Simulation summary

- TaWMo<sub>2</sub>C<sub>4</sub> [P3m1], substitutional P impurity at the C site (P<sub>C</sub>) (next to 3 Ta and 3 W), substitution level 1/16: GGA-PBEsol DOS within ~0.4 eV of E<sub>F</sub> 0.321 states/eV per atom
- HfZr<sub>2</sub>Cu [P4/mmm], neutral Zr-on-Cu antisite defect (Zr<sub>Cu</sub>), 32-atom supercell: HSE06 hybrid DFT DOS within ~0.4 eV of E<sub>F</sub> 0.830 states/eV per atom
- TiCr<sub>2</sub> [Fd-3m], substitutional Be impurity at the Cr site (Be<sub>Cr</sub>), substitution level 1/16: GGA-PBEsol DOS within ~0.4 eV of E<sub>F</sub> 0.835 states/eV per atom
- Nb<sub>2</sub>PtSi<sub>2</sub> [C2/m], substitutional Au impurity at the Pt site (Au<sub>Pt</sub>), substitution level 1/6: r²SCAN+rVV10 DOS within ~0.4 eV of E<sub>F</sub> 0.404 states/eV per atom
- TaW<sub>3</sub>Se<sub>7</sub>Te [P3m1]: HSE06 hybrid DFT DOS within ~0.4 eV of E<sub>F</sub> 0.203 states/eV per atom
- WP2 [C2/m], Ag substituting for W, 16.7% Ag: HSEsol+SOC DOS within ~0.4 eV of E<sub>F</sub> 0.216 states/eV per atom
- NbW<sub>2</sub>MoCo<sub>8</sub> [P3m1], neutral Mo-on-W antisite defect (Mo<sub>W</sub>) (next to 12 Co, 1 Nb and 3 W), 36-atom supercell: vdW-DF2 DOS within ~0.4 eV of E<sub>F</sub> 1.520 states/eV per atom
- Mg<sub>2</sub>NiAu<sub>4</sub> [I4/mmm], neutral Ni vacancy (V<sub>Ni</sub>), 28-atom supercell: HSE06 hybrid DFT DOS within ~0.4 eV of E<sub>F</sub> 0.272 states/eV per atom
- In<sub>3</sub>NAsSb [Imm2], substitutional P impurity at the N site (P<sub>N</sub>), substitution level 1/5: DFT-LDA DOS within ~0.4 eV of E<sub>F</sub> 0.217 states/eV per atom
- In<sub>3</sub>BiTe<sub>2</sub> [I4/mmm], substitutional Ga impurity at the In site (Ga<sub>In</sub>) (next to 4 Bi and 2 Te), substitution level 1/15: GGA-PBEsol DOS within ~0.4 eV of E<sub>F</sub> 0.361 states/eV per atom
- CaMn<sub>6</sub>As<sub>4</sub> [P-6m2], neutral Mn vacancy (V<sub>Mn</sub>) (11-fold site), 33-atom supercell: DFT-LDA (remark: not the ground state) DOS within ~0.4 eV of E<sub>F</sub> 0.775 states/eV per atom, DOS spin polarization near E<sub>F</sub> -11.76 %
- TiNbAl2 [P4/mmm]: r2SCAN meta-GGA DOS within ~0.4 eV of E<sub>F</sub> 0.634 states/eV per atom
- Ni<sub>6</sub>CoCu<sub>2</sub>In<sub>6</sub> [R-3]: SOGGA11 DOS within ~0.4 eV of E<sub>F</sub> 0.769 states/eV per atom, DOS spin polarization near E<sub>F</sub> -23.48 %, largest single-site spin moment (m<sub>max</sub>) 1.682 μ_B
- Zr<sub>2</sub>RuGa<sub>8</sub> [P4/mmm]: GGA-PBEsol DOS within ~0.4 eV of E<sub>F</sub> 0.372 states/eV per atom
- La<sub>2</sub>Au<sub>4</sub>CuGa<sub>3</sub> [P-4m2], substitutional Ni impurity at the Au site (Ni<sub>Au</sub>) (site 2 of 3), substitution level 1/16: GGA-PBEsol DOS within ~0.4 eV of E<sub>F</sub> 0.593 states/eV per atom
- Cr3Pd [Pm-3n]: DFT-LDA DOS within ~0.4 eV of E<sub>F</sub> 1.378 states/eV per atom
- Mo<sub>3</sub>SnS<sub>4</sub>Se<sub>4</sub> [P3m1], substitutional As impurity at the S site (As<sub>S</sub>) (site 2 of 4), substitution level 1/12: SG4 DOS within ~0.4 eV of E<sub>F</sub> 0.224 states/eV per atom
- CaLa<sub>2</sub>Cu<sub>4</sub>Si<sub>4</sub> [Immm], neutral Cu vacancy (V<sub>Cu</sub>) (4-fold site), 33-atom supercell: GGA-PBEsol DOS within ~0.4 eV of E<sub>F</sub> 0.489 states/eV per atom
- Ca4LaSe5 [I4/mmm]: vdW-DF3-opt2 DOS within ~0.4 eV of E<sub>F</sub> 0.190 states/eV per atom
- Mg<sub>2</sub>Cu<sub>3</sub>Ga [P6<sub>3</sub>/mmc], substitutional Hg impurity at the Ga site (Hg<sub>Ga</sub>), substitution level 1/6: r2SCAN meta-GGA DOS within ~0.4 eV of E<sub>F</sub> 0.278 states/eV per atom
- ZrWN<sub>2</sub> [P-6m2], substitutional O impurity at the N site (O<sub>N</sub>) (next to 2 W and 3 Zr), substitution level 1/16: HISS DOS within ~0.4 eV of E<sub>F</sub> 0.285 states/eV per atom
- Ti<sub>4</sub>Ag<sub>2</sub>Al<sub>9</sub>Fe [Cm], long dopant–dopant distance: WC DOS within ~0.4 eV of E<sub>F</sub> 0.539 states/eV per atom, DOS spin polarization near E<sub>F</sub> -11.71 %, net μ<sub>spin</sub> per cell 3.942 μ_B, largest single-site spin moment (m<sub>max</sub>) 2.221 μ_B
- Ni<sub>2</sub>AuIn<sub>2</sub> [P4/mbm], substitutional Hg impurity at the In site (Hg<sub>In</sub>), substitution level 1/12: r²SCAN+rVV10 DOS within ~0.4 eV of E<sub>F</sub> 0.509 states/eV per atom
- Ti<sub>2</sub>InN [P6<sub>3</sub>/mmc], substitutional Br impurity at the N site (Br<sub>N</sub>), substitution level 1/8: GGA-PBEsol DOS within ~0.4 eV of E<sub>F</sub> 0.586 states/eV per atom
- CaMg2Rh [Cmcm], neutral Mg vacancy, 32-atom cell: HISS DOS within ~0.4 eV of E<sub>F</sub> 0.382 states/eV per atom
- Zr4TaN4 [I4/m], neutral Ta vacancy, 36-atom cell: r2SCAN meta-GGA DOS within ~0.4 eV of E<sub>F</sub> 0.304 states/eV per atom
- VPt<sub>5</sub>Ni<sub>6</sub> [Immm], neutral Ni vacancy (Vac<sub>Ni</sub>) (next to 4 Ni, 6 Pt and 2 V), 36-atom supercell: r2SCAN meta-GGA DOS within ~0.4 eV of E<sub>F</sub> 1.242 states/eV per atom
- MgYAu2 [P4/mmm]: HSE12s DOS within ~0.4 eV of E<sub>F</sub> 0.420 states/eV per atom
- ScAgGa [P-6m2], substitutional Pd impurity at the Ag site (Pd<sub>Ag</sub>), 16.7% Pd substitution: r2SCAN meta-GGA DOS within ~0.4 eV of E<sub>F</sub> 0.565 states/eV per atom
- ordered Hf<sub>0.5</sub>Zr<sub>0.5</sub>Ge [R-3m], neutral Zr vacancy (V<sub>Zr</sub>), 28-atom supercell: r²SCAN+SOC DOS within ~0.4 eV of E<sub>F</sub> 0.321 states/eV per atom
- Ba<sub>3</sub>ZrRu<sub>2</sub>O<sub>9</sub> [P6<sub>3</sub>/mmc], substitutional Sn impurity at the Ru site (Sn<sub>Ru</sub>), substitution level 1/4: r2SCAN meta-GGA DOS within ~0.4 eV of E<sub>F</sub> 0.436 states/eV per atom
- MgSc<sub>4</sub>Cu<sub>5</sub> [P4/mmm], neutral Mg vacancy (V<sub>Mg</sub>), 40-atom supercell: DFT-LDA DOS within ~0.4 eV of E<sub>F</sub> 0.825 states/eV per atom